Simulation summary

formula	symmetry	case	theory	work function [eV]
NbSnTi2(010) surface	Cmcm	-	GGA-PBEsol	4.54
NbMo6	R-3m	(02-21) surface	r²SCAN	3.90
Ga2OY4(11-1) surface	P21/m	-	GGA-PBEsol	3.28
TbScTe	P4/nmm	(001) surface	r²SCAN+rVV10	2.77
AlHf2Si(110) surface	Amm2	-	r²SCAN	4.43
AgIn3Zr4(101) surface	I4/mmm	-	r²SCAN	3.62
C15 CaPd2	Fd-3m	(331) surface	r²SCAN	3.25
Fe7Ge3(20-1) surface	C2/m	-	r²SCAN	4.54
Ir2KO6(10-12) surface	P-31m	-	r²SCAN	5.26
Ba2Ge5Pt3(101) surface	Ibam	-	r²SCAN	3.50
Nb6PdRh(221) surface	Pm-3	-	r²SCAN	3.86
Y6MnBi2	P-62m	(10-10) surface	r²SCAN	3.29
Nb2Ta6Ti(01-12) surface	P-3m1	-	r²SCAN	4.34
Sc3MgAu4	R-3m	(0001) surface	r²SCAN+rVV10	3.94
Al2NNb3(100) surface	P4132	-	r²SCAN	3.83
SrAu2Sb2	P21/m	(110) surface	r²SCAN+rVV10	3.90